Crystal  Case  Theory  Remark  Result
addition reaction OsO4 + SiH4 → OsH(O)3(SiH3O) in the gas phase  -  PW6B95-D3(BJ)//ωB97X-D3(BJ)  not checked against measurements; a species has a lower, rearranged form  reaction enthalpy at 298 K -10.2 kJ/mol
gas-phase protolysis MoOCl4 + CH3CH(CH3)OH → MoO(CH3CH(CH3)O)Cl3 + HCl  -  PW6B95-D3(BJ)//ωB97X-D3(BJ)  the same calculation in ωB97M-V missed its lab check on transition metals' reaction enthalpies  reaction enthalpy at 298 K -39.5 kJ/mol
gas-phase reaction TaBr5 + H2 → TaHBr4 + HBr  -  PBE0-D3(BJ)  not checked against measurements  reaction enthalpy at 298 K 103.3 kJ/mol; reaction entropy at 298 K and 1 bar 39 J/(mol K)
gas-phase reaction P(NEt2)3 → PH(NEt2)2 + EtN=CHMe  -  ωB97M(2)//PBE0-D3(BJ)  not checked against measurements  reaction enthalpy at 298 K 91.1 kJ/mol
gas-phase reaction Ni(dmap)2 → Ni(CH3NCH2CH(CH3)O)(dmap) + CH3  dmap: 1-dimethylamino-2-propoxide  optB88-vdW//PBE0-D3(BJ)  not checked against measurements; a ground state's spin is unsure  reaction enthalpy at 298 K 244.9 kJ/mol
gas-phase reaction Si3H8 + NH3 → SiH(SiH3)2(NH2) + H2  -  ωB97M-V//PBE0-D3(BJ) in PySCF  -  reaction enthalpy at 298 K -22.8 kJ/mol
Ir(CH2CHCH2)(CO)3 + HCOOH → Ir(HCOO)(CO)3 + CH3CHCH2 (gas-phase protonolysis)  -  PBE0-D3(BJ)//ωB97X-D3(BJ)  the same calculation in ωB97M-V missed its lab check on transition metals' reaction enthalpies  reaction enthalpy at 298 K -5.9 kJ/mol
gas-phase reaction MoOCl4 + HOSiH2OSiH2OH → MoO(OSiH2OSiH2OH)Cl3 + HCl  second reactant: a molecular model of a pair of neighbouring silanols; surface modeled: silica  ωB97M-V//ωB97X-D3(BJ)  not checked against measurements; the new group bends back onto the metal, which a surface may not allow  reaction enthalpy at 298 K -66.1 kJ/mol; Gibbs energy of reaction at 100 °C and 1 bar -46.4 kJ/mol; Gibbs energy of reaction at 200 °C and 1 bar -41.6 kJ/mol; Gibbs energy of reaction at 300 °C and 1 bar -37.0 kJ/mol; Gibbs energy of reaction at 400 °C and 1 bar -32.5 kJ/mol
gas-phase reaction MoOI4 → MoOI3 + I  -  ωB97M-V//PBE0-D3(BJ)  not checked against measurements; spin-contaminated  reaction enthalpy at 298 K 55.7 kJ/mol
gas-phase reaction MoO2Cl2 + NH3 → MoO2Cl(NH2) + HCl  -  PBE0-D3(BJ)  not checked against measurements  reaction enthalpy at 298 K 42.0 kJ/mol; reaction entropy at 298 K and 1 bar 0 J/(mol K)
SiBr4 + HI → SiBr3I + HBr (gas-phase protonolysis)  -  PW6B95-D3(BJ)//ωB97X-D3(BJ)  -  reaction enthalpy at 298 K 9.4 kJ/mol
gas-phase abstraction reaction of TiBr4 with SiH3 to give TiBr3 and SiH3Br  -  PBE0-D3(BJ)//ωB97X-D3(BJ)  the same calculation in ωB97M-V missed its lab check on transition metals' reaction enthalpies  reaction enthalpy at 298 K -80.3 kJ/mol
gas-phase reaction TaEt5 + HF → TaEt4F + C2H6  -  CCSD(T)//PBE0-D3(BJ)  -  reaction enthalpy at 298 K -213.2 kJ/mol
gas-phase reaction SiCl(CH3)3 + HOSiH2OSiH2OH → Si(CH3)3(OSiH2OSiH2OH) + HCl  second reactant: a molecular model of a pair of neighbouring silanols; surface modeled: silica  PBE0-D3(BJ)//ωB97X-D3(BJ)  not checked against measurements  reaction enthalpy at 298 K -12.0 kJ/mol
gas-phase reaction Zr(nPr)(OMe)3 → ZrH(OMe)3 + propene  -  PBE0-D3(BJ)  not checked against measurements  reaction enthalpy at 298 K 117.3 kJ/mol; reaction entropy at 298 K and 1 bar 158 J/(mol K)
the gas-phase reaction TiH4 + NH3 → TiH3(NH2) + H2  -  ωB97M(2)//PBE0-D3(BJ)  not checked against measurements  reaction enthalpy at 298 K -139.0 kJ/mol
gas-phase reaction SiH2(CH3)2 → C2H6 + SiH2  -  PBE0-D3(BJ)  not checked against measurements  reaction enthalpy at 298 K 284.1 kJ/mol; reaction entropy at 298 K and 1 bar 138 J/(mol K)
gas-phase ligand exchange Ru(Me-amd)2(CO)2 + BH3 → RuH(Me-amd)(CO)2 + BH2N(C(CH3)(NCH3))(CH3)  Me-amd: N,N'-dimethylacetamidinate  PBE0-D3(BJ)//ωB97X-D3(BJ) (ωB97X-V for some structures)  not checked against measurements  reaction enthalpy at 298 K -94.1 kJ/mol
gas-phase reaction Sn(NEt2)2 → Sn(NHEt)(NEt2) + C2H4  -  CCSD(T)//PBE0-D3(BJ)  not checked against measurements  reaction enthalpy at 298 K 59.2 kJ/mol
the gas-phase reaction CH3NCHC(CH2)OH → CH2NCHC(CH2)OH + H  -  r2SCAN+rVV10//PBE0-D3(BJ)  not checked against measurements  reaction enthalpy at 298 K 323.5 kJ/mol
gas-phase reaction Al(N(CH3)2)(CH3)2 → AlH(CH3)2 + CH3NCH2  -  r2SCAN+rVV10//PBE0-D3(BJ)  the same calculation in ωB97M-V missed its lab check  reaction enthalpy at 298 K 196.1 kJ/mol
gas-phase reaction Cd(NEtMe)2 → CdH(NEtMe) + MeN=CHMe  -  PBE0-D3(BJ)  not checked against measurements  reaction enthalpy at 298 K 54.4 kJ/mol; reaction entropy at 298 K and 1 bar 169 J/(mol K)
gas-phase reaction GaMe2(OiPr) → GaMe2(OH) + propene  -  ωB97M(2)//PBE0-D3(BJ)  not checked against measurements  reaction enthalpy at 298 K 61.0 kJ/mol
gas-phase reaction Hf(CH3O)(MeCp)2(CH3) + SiH3NHSiH3 → Hf(N(SiH3)2)(MeCp)2(CH3) + CH3OH  second reactant: a molecular model of an imide bridge; surface modeled: silicon nitride  ωB97M-V//ωB97X-D3(BJ)  not checked against measurements  reaction enthalpy at 298 K 39.6 kJ/mol; Gibbs energy of reaction at 100 °C and 1 bar 57.2 kJ/mol; Gibbs energy of reaction at 200 °C and 1 bar 61.0 kJ/mol; Gibbs energy of reaction at 300 °C and 1 bar 64.8 kJ/mol; Gibbs energy of reaction at 400 °C and 1 bar 68.3 kJ/mol
gas-phase reaction RuCp2 + SiCl(OSiH3)3 → RuCpCl + Si(OSiH3)3(cyclo[CHCHCHCHCH])  second reactant: a molecular model of a chloride; surface modeled: silica  r2SCAN-D4//ωB97X-D3(BJ)  not checked against measurements  reaction enthalpy at 298 K 254.1 kJ/mol
gas-phase reaction Ru(C2H5)Cp(CO)2 + cyclo[NHSiH2NHSiH2] → Ru(cyclo[NSiH2NHSiH2])Cp(CO)2 + C2H6  second reactant: a molecular model of a silazane ring of two Si; surface modeled: silicon nitride  PW6B95-D3(BJ)//ωB97X-D3(BJ)  not checked against measurements; a structure keeps a stray imaginary mode  reaction enthalpy at 298 K -4.4 kJ/mol
gas-phase ligand-exchange reaction MoOCl4 + AlH3 → MoH(O)Cl3 + AlH2Cl  -  ωB97M-V//ωB97X-D3(BJ)  not checked against measurements  reaction enthalpy at 298 K -123.0 kJ/mol; Gibbs energy of reaction at 100 °C and 1 bar -134.8 kJ/mol; Gibbs energy of reaction at 200 °C and 1 bar -138.1 kJ/mol; Gibbs energy of reaction at 300 °C and 1 bar -141.2 kJ/mol; Gibbs energy of reaction at 400 °C and 1 bar -144.4 kJ/mol
gas-phase reaction SiF3CH3 → SiF2CH2 + HF  -  r2SCAN-D4//PBE0-D3(BJ)  not checked against measurements  reaction enthalpy at 298 K 435.7 kJ/mol
gas-phase reaction NiI2 → NiI + I  -  optB88-vdW//PBE0-D3(BJ)  not checked against measurements; spin-orbit coupling is treated only roughly  reaction enthalpy at 298 K 260.4 kJ/mol
gas-phase reaction between WO2Cl2 and SiF2 yielding the insertion product WO2(SiClF2)Cl  -  r2SCAN-D4//ωB97X-D3(BJ)  the same calculation in ωB97M-V missed its lab check on transition metals' reaction enthalpies; a species has a lower, rearranged form  reaction enthalpy at 298 K -112.1 kJ/mol
gas-phase reaction ZnHBr → Zn + HBr  -  ωB97M(2)//PBE0-D3(BJ)  not checked against measurements  reaction enthalpy at 298 K 133.4 kJ/mol
gas-phase reaction MoCl5 → MoCl4 + Cl  -  r2SCAN-D4//PBE0-D3(BJ)  -  reaction enthalpy at 298 K 204.3 kJ/mol